Calculated properties

Tm5Pb3Ge (space group C2/m) by anisotropic Eliashberg theory in r²SCAN → T_c (anisotropic Eliashberg, r2SCAN) 0.0 K
zinc blende BeO by a fit to the RPA's screening (on r²SCAN's bands) → reciprocal screening length 1.54 Å⁻¹
Sc2HfN3 (space group Immm) by r²SCAN → 633 nm reflectivity contrast between light polarizations 6 points, mean interband contribution to Im ε between 800 and 2500 nm 0.7, average 700–1350 nm optical absorption per particle volume for a small spherical nanoparticle in water 21.8 μm² per μm³, average 400–700 nm optical absorption per particle volume for a small spherical nanoparticle in water 21.6 μm² per μm³
tetragonal KNaCuAsO₄ (space group I4̄, no. 82) by r²SCAN+rVV10 → ΔE_f -1.55 eV atom⁻¹
triclinic LiMg₁₁HgAu₅Al₆O₂₄ (space group P1̄, no. 2) by r²SCAN with independent particles and HSE06's gap, where absorption reaches 1 per μm → E(α = 1 μm⁻¹) 2.58 eV
tetragonal Be₂SiTe₄ (space group I4̄, no. 82), (100) surface plane by r²SCAN+rVV10 → surface energy per unit area 0.66 J/m2
hexagonal Cs₃Ag (space group P6̄m2, no. 187), spin-restricted by r²SCAN → ΔE_f 0.03 eV atom⁻¹
tetragonal BaSr₂TiO₅ (space group P4/ncc, no. 130) by r²SCAN → calculated energy gap 3.28 eV
orthorhombic NiPd₄O₅ (space group Cccm, no. 66) by r²SCAN+U → magnetization M 0.00 μ_B/atom
PtHg2 (space group P-3m1) by r²SCAN, intrinsic part, bands filled at 300 K → collinear spin Hall conductivity from r2SCAN with spins parallel to the spin current 198 ħ/e S/cm, spin-Hall conductivity (SHC) at the r²SCAN level 566 ħ/e S/cm
monoclinic CaB₂O₄ (space group P2₁, no. 4) by r²SCAN → magnetization M 0.00 μ_B/atom
tetragonal Sc₅As₄Se (space group I4/m, no. 87) by r²SCAN+rVV10 → density 4.94 g/cm³, E_compound − E_competing phases -1 meV atom⁻¹, cohesive energy E_c 5.30 eV atom⁻¹, N(E_F) 0.21 per eV per atom
orthorhombic Ta₂VRe₂ (space group Cmcm, no. 63), (110) surface plane by r²SCAN → work function Φ 4.29 eV
triclinic Y₂Sc₂Te₃Se₂S₂ (space group P1̄, no. 2) by r²SCANh → average volume per atom 27.4 Å³ per atom
tetragonal CdZn₂Ge₃As₂P₄ (space group I4̄2d, no. 122) by r²SCAN → shear modulus of elasticity 45 GPa, Young's modulus 113 GPa
chalcopyrite AgFeSe₂ by r²SCAN → magnetization M 0.00 μ_B/atom
tetragonal Rh₂TeO₆ (space group P4₂/mnm, no. 136) by HSE06 → κ_L along the highest-κ_L direction (BTE, HSE06, 300 K) 44.18 W m-1 K-1
Gd7ScW12O48 (space group R3) by HSE06 → calculated energy gap 6.19 eV
CuAu-ordered Ga₀.₅Al₀.₅N (space group P4̄m2, no. 115), temperature: 300 by r²SCAN → c-axis lattice thermal conductivity at 300 K from the Boltzmann transport equation with r2SCAN 118.65 W m-1 K-1
triclinic ordered Bi₂Zr₀.₇₅Ti₁.₂₅O₇ (space group P1, no. 1), (010) surface plane by r²SCAN → surface energy per unit area 0.93 J/m2
hexagonal ordered Mg₀.₆₂₅Hg₀.₃₇₅ (space group P6₃/mcm, no. 193) by r²SCAN → plasma frequency anisotropy ω_p,mid/ω_p,max along the principal axes 0.90, flat-surface solar absorptance 19 %, light transmittance τ_v of a layer of thickness 10 nm under daylight illumination 18 %, negative of the ratio of the real to the imaginary part of the permittivity at 555 nm 1.33, 555 nm reflectivity 79 %, 555 nm reflectivity contrast between light polarizations 2 points
rhombohedral LiSr₆Al₆SbO₁₈ (space group R3̄, no. 148) by r²SCAN → average volume per atom 13.8 Å³ per atom
hexagonal KBa₂CrNbReO₉ (space group P6₃/mmc, no. 194) by r²SCAN+DMFT at 600 K → resistivity change with the assumed scattering rate scaled by 0.1 40 %, κ_el (DMFT, PM phase, T = 600 K) 0.8 W m-1 K-1, S²σ (paramagnetic, DMFT, T = 600 K) 1.1 μW/(cm K²)
schafarzikite-type NiSb₂O₄ by r²SCAN+U → magnetization M 0.00 μ_B/atom
tetragonal Zr₄Pd₅Sb₅ (space group I4̄, no. 82) by r²SCAN → shear modulus of elasticity 45 GPa, Young's modulus 119 GPa
orthorhombic Cs₂CuO₂ (space group Immm, no. 71) by r²SCAN+U → ΔE_f -1.14 eV atom⁻¹
monoclinic Hg₃TeSe₂ (space group Cc, no. 9) by r²SCAN+rVV10 → incompressibility 49 GPa
monoclinic Ba₂SrWO₆ (space group P2₁/c, no. 14) by HSE06 → average volume per atom 15.8 Å³ per atom
Zr2Rh6B (space group Fm-3m) by r²SCAN → density 10.46 g/cm³, E_compound − E_competing phases -110 meV atom⁻¹, cohesive energy E_c 6.46 eV atom⁻¹, N(E_F) 0.66 per eV per atom
TaON (space group P21/c) by r²SCAN → density 8.98 g/cm³, E_compound − E_competing phases 64 meV atom⁻¹, cohesive energy E_c 7.31 eV atom⁻¹
TiNb3V7Mo (space group P3m1) by r²SCAN → r2SCAN London penetration depth λ_L in the clean limit, including any SOC correction 100 nm, ξ_0 (clean limit, r2SCAN + any SOC correction) 328 nm, λ × mean-squared phonon energy from r2SCAN (SOC correction included, if any) 246 meV², Allen-Dynes logarithmic average frequency ω_ln (r2SCAN, any SOC correction included) 20.5 meV, μ₀H_c(0 K) 8 mT
cubic Co₃Si₈ (space group Pm3̄m, no. 221) by r²SCAN → incompressibility 158 GPa